Simulation summary

[LDA on r2SCAN+rVV10 geometries] metal-ferroelectric-metal stack of (111)-oriented Pca2_1 Hf₀.₅Zr₀.₅O₂ and Rh(111) electrodes at zero bias, 6 cation planes thick, ordered alloy, fcc Rh strained to fit the film, abrupt single-domain model, polarization counted from cubic fluorite, with 1/2 N added for each outermost cation at its top interface (remark: not checked against measurements; such voltages were far off in lab checks, mostly with the wrong sign): V_bi at D = 0 (top electron barrier minus bottom) = 0.35 V
[r2SCAN+rVV10 with HSE06 band edges] zinc telluride (ZnTe) [F-43m], niobium-for-zinc substitution (NbZn): zero-phonon energy for hole capture at a centre of charge 0 = 1.46 eV, lattice reorganization energy λ (h⁺ capture, initial q = 0) = 0.28 eV, mean energy of the phonons coupled to hole capture by a centre of charge 0 = 15 meV, lower bound on the electron–phonon coupling strength (Huang–Rhys S) for hole capture at defect charge 0 = 19.1, classical activation barrier to radiationless hole capture at a centre of charge 0 = 1.21 eV, luminescence band width at 300 K for capture of a hole by the defect with charge 0 = 0.29 eV
[r2SCAN+rVV10] α-cristobalite SiO₂(101) slab with 4.9 single Si–OH groups per square nanometer of surface, reaction O-Ti(OEt)3* + H2O → O-Ti(OH)(OEt)2* + EtOH (co-reactant's ligand exchange; following O-H* + Ti(OEt)4 → O-Ti(OEt)3* + EtOH; the grafted Ti is bonded to one O of the surface), periodic cell with a 1.63 nm² cross section (remark: this method missed its lab check on barriers): activation energy from the adsorbed state = 0.28 eV, transition state energy E_TS referenced to the non-interacting reactants = -0.46 eV, E_a,rev (from adsorbed products) = 0.23 eV, overall energy barrier including desorption (largest rise from any state to a subsequent one) = 1.05 eV
[r²SCAN] cubic yttrium oxide, zirconium–germanium defect pair (ZrY–GeY), charge state -2, Y site with 6 O neighbours at 2.25–2.33 Å and Y site with 6 O neighbours at 2.28 Å: O Bader charge averaged over 2 atoms located 3.8 Å from the center of the defect = -1.44 e, QTAIM charge of a single O atom 3.9 Å away from the defect centre = -1.43 e, QTAIM charge of a single Y atom 3.9 Å away from the defect centre = 2.12 e, QTAIM charge of a single O atom 4.0 Å away from the defect centre = -1.46 e, QTAIM charge of a single Y atom 4.4 Å away from the defect centre = 2.21 e, QTAIM charge of a single O atom 4.7 Å away from the defect centre = -1.47 e
[HSE06-D3(BJ)//r2SCAN+rVV10] hydroxylated wurtzite ZnO(10-10), with 3.0 terminal OH, 3.0 bridging OH and 3.0 H2O per nm², reaction O-H* + AlCl3 → O-AlCl2* + HCl (first ligand exchange), 1.34 nm² cell (remark: not checked against measurements): energy change from the separated reactants to the separated products, at the energetically preferred site found = -1.95 eV
[r²SCAN] vanadium aluminum carbide (V₂AlC) [P6₃/mmc], iron-for-aluminum substitution (Fe_Al) (remark: not checked against measurements): solution energy of Fe relative to bulk Fe and bulk Al = 1.08 eV
[r2SCAN on HSE06 geometries] α-alumina [R-3c], copper–magnesium defect pair (Cuᵢ–Mg_Al), charge -1, spin 1/2, about C3 symmetry, nucleus: Cu with 2 Al at 2.12 to 2.35 Å and 6 O at 2.14 to 2.18 Å, part of the defect, 2.12 Å from the atom with the most spin (remark: not checked against measurements; this charge is never the stable one): ⁶³Cu quadrupole coupling constant C_Q = -7.87 MHz
[DD-r2SCAN] cubic indium oxide, vacancy–magnesium defect pair (VIn–MgIn), on In bonded to 6 O at 2.18 Å on average and In bonded to 6 O at 2.19 Å on average, magnetization 3 μB per cell at charge +1 and 2 μB per cell at charge 0 (remark: the same atoms are lower as another defect; the carrier changes its orbital on the way; the host also self-traps holes; such barriers missed their lab check, and real ones can be far lower): Marcus barrier height for hole trapping at the defect with charge 0 = 0.01 eV
[LDA] tetragonal (P42/nmc) ZrO2 with Nd on 6.25% of the cation sites and compensating vacancies on 1.56% of the O sites, clamped to the polar phase's (111) plane at 0% biaxial strain, in its own lowest orientation, one quasi-random Zr30Nd2O63 cell (remark: the same calculation in r2SCAN+rVV10 missed its lab check; the tetragonal cell is distorted, and is tetragonal only on average): relative energy with respect to the ferroelectric Pca2_1 film = -18.0 meV per formula unit
[r2SCAN+rVV10 on r2SCAN geometries] clean Al(111) surface after addition of 4.8 H/nm², recoil ejection of AlH from the surface, AlH pushed outward along the surface normal as a whole, 3 Al-Al and 2 Al-H bonds to the substrate, Al 1.49 Å under the highest atom, 0.83 nm² surface cell, 0 K (remark: the same calculation in r2SCAN missed its lab check on differences between elements' cohesive energies): energy to remove a neutral AlH fragment to infinity without any relaxation = 3.97 eV
[ωB97M-V/C-PCM//B3LYP-D4] aqueous cleavage of the Ti-N bond of Ti(NH2)3-NHTi(NH2)3 (a cluster model of a nitrogen-rich nitride of Ti) by H2O2 (keeping its O-O bond), microsolvated by 3 extra waters, 1 mol/L etchant, metal binds the entering ligand first (remark: this method missed its lab check; includes the metal's uptake of water; the metal may hold too few waters; forms with a further bridge, which can be much lower, were left out): ΔG‡(TS2, H transfer) measured from the separated reactants at 25 °C = -346.2 kJ mol⁻¹, ΔG(TS3, Ti–O formation) vs. separated reactants at 25 °C = -353.8 kJ mol⁻¹, IM3 free energy (ΔG) measured from the separate reactants at 25 °C with a new group other than water attached to the metal before bond cleavage = -428.2 kJ mol⁻¹
[B3LYP-D4/C-PCM] the aqueous cleavage of the Ge-O bond of Ge(OH)3-OSiH3 (a cluster model of SiGe's oxide) by H3PO4, 4 further explicit waters, etchant at 1 mol/L, associative path (remark: this method missed its lab check): increase in Gibbs energy at 25 °C across the pair of points setting the barrier in ωB97M-V = 33.1 kJ mol⁻¹